Simulation summary

r²SCAN run on Sc3Ga2Al4 (C2/m, no. 12) finished: reflectance at 450 nm = 51 %, reflectance at 550 nm = 49 %, reflectance at 633 nm = 55 %, reflectance at 650 nm = 56 %
r²SCAN run on Au5Al (C2/m, no. 12) finished: elastic stiffness constant C44 = 51.0 GPa, elastic stiffness constant C55 = 13.8 GPa, elastic stiffness constant C66 = 30.9 GPa, elastic stiffness constant C15 = 0.4 GPa, elastic stiffness constant C25 = 11.9 GPa, elastic stiffness constant C35 = 20.0 GPa
r²SCAN+rVV10 run on RbSCN (Pnma, no. 62) finished: EFG Vzz (Rb) = 3.44 ×10²¹ V/m², Rb quadrupolar asymmetry parameter ηQ = 0.31, Rb quadrupolar coupling magnitude = 11.1 MHz, highest Rb NQR frequency = 5.64 MHz, EFG Vzz (C) = -3.47 ×10²¹ V/m², C quadrupolar asymmetry parameter ηQ = 0.01
r²SCAN run on ordered LaIr2Sn0.5Si1.5 (P-4m2, no. 115) finished: volume-normalized absorption cross section of a small nanosphere in water (400–700 nm) = 17 μm²/μm³, volume-normalized absorption cross section of a small nanosphere in water (700–1350 nm) = 5.4 μm²/μm³
r²SCAN run on Sc3Si5 (Fdd2, no. 43) finished: Sc 3d orbital occupancy per atom = 2.1, occupied Sc 3d band centre relative to EF = -2.22 eV, Si 3p orbital occupancy per atom = 3.0, occupied Si 3p band centre relative to EF = -3.84 eV
r²SCAN+rVV10 shifted to the HSE06 gap run on Bi2O2BrCl (P4mm) finished: long-wavelength refractive index = 2.39, high-frequency dielectric constant ε∞ = 5.72, RI at 589 nm = 2.49, birefringence Δn at long wavelengths = 0.179, Δn at 589 nm = 0.202, V-number = 19
r²SCAN+rVV10 shifted to the HSE06 gap run on K2Ag2HgCl6 (C2/m) finished: refractive index n for 589 nm light polarised at 48° to the c axis = 1.86, n (E ∥ b, λ = 589 nm) = 1.88, principal refractive index at 589 nm (29° from a) = 1.90
r²SCAN run on PdAu2In2 (R-3m, no. 166) finished: interband contribution to ε2 at 0.5 eV = 8.8, interband contribution to ε2 at 0.75 eV = 8.1, interband contribution to ε2 at 1 eV = 11, interband contribution to ε2 at 1.25 eV = 15, interband contribution to ε2 at 1.5 eV = 14, interband contribution to ε2 at 2 eV = 15
r²SCAN run on BaBiO(BO3) (Pnma, no. 62) finished: elastic stiffness constant C11 = 69.7 GPa, elastic stiffness constant C12 = 21.3 GPa, elastic stiffness constant C13 = 36.0 GPa, elastic stiffness constant C22 = 193 GPa, elastic stiffness constant C23 = 29.0 GPa, elastic stiffness constant C33 = 81.6 GPa
r²SCAN run on YMg3Co8 (R3m, no. 160) finished: distance between nearest cobalt atoms = 2.41 Å, shortest Mg–Co distance = 2.76 Å, shortest Y–Co distance = 2.88 Å
r²SCAN run on EuAl2Si2 (P-3m1, no. 164) finished: D(EF) = 0.33 per eV per atom
r²SCAN+rVV10 run on LaHgTc2O8 (P-3m1, no. 164) finished: Tc 4d orbital occupancy per atom = 4.3, occupied Tc 4d band centre relative to EF = -7.31 eV, O 2p orbital occupancy per atom = 4.7, occupied O 2p band centre relative to EF = -5.21 eV